Crystal & Case & Theory & Remark & Ti 2p3/2 core-electron binding energy (CEBE) from E$_{F}$ on a scale anchored to one measured line [eV] \\
\hline
bare C54-phase TiSi$_{2}$(001) & surface Ti atom (bonded to H and 8 Si; level with the adsorbate-free surface's top heavy atom) beside reacted Ta(NtBu)(NEt2)3 (split into C12H29N3Ta (on Si and Ti) and C4H10N (on Si and Ti)), adsorbed at a surface density of 0.64 × 10¹⁴ per cm² & r2SCAN ΔSCF on r2SCAN+rVV10 geometries & its lab check passed, but had no case like this; the thin slab distorts; the surface is metastable, as it has a lower form; its calibration, in a metal, may not carry over; other products may be lower & 453.80 \\
TiN(111) with a complete O monolayer at the would-be N positions and 1/3 ML of H bound to O & surface Ti atom (bonded to 2 O and 3 N, and to O of the adsorbate; 1.1 Å below the adsorbate-free surface's top heavy atom; one of 2 alike) beside adsorbed atomic O, adsorbed at a surface density of 1.08 × 10¹⁴ per cm² & RPBE ΔSCF on r2SCAN+rVV10 geometries & its lab check passed, but had no case like this; an idealized termination; its calibration, in a metal, may not carry over; a bond of the surface opens & 455.12 \\